First-principles data

When NaInSe2 (space group R-3m) is calculated with an optimally tuned hybrid (PBE-based, with a spin-orbit correction), the computed smallest vertical gap minus fundamental gap at the optimally tuned hybrid level is 0.28 eV.